Computed values

When the gas-phase dissociative ionization e⁻ + Mg(NH2)(NEt2) → Mg(NH2) + NEt2⁺ (rearranged) + 2 e⁻ is calculated with PBE0-D3(BJ)//ωB97X-D3(BJ) (remark: not checked against measurements), the 0 K thermochemical limit for the reaction is 8.01 eV.
When polar orthorhombic (Pca21) ZrO2 with Ce on 9.38% of the cation sites (fully relaxed (zero stress), one Zr29Ce3O64 SQS realization, single ferroelectric domain, Voigt axes 1 ∥ long lattice vector and 3 ∥ P counted from fluorite) is calculated with HSE06 hybrid DFT (remark: not checked against measurements), the elastic tensor component C11 is 329 GPa, the elastic tensor component C22 is 396 GPa, the elastic tensor component C33 is 392 GPa, the elastic tensor component C23 is 135 GPa, the elastic tensor component C13 is 102 GPa and the elastic tensor component C12 is 131 GPa.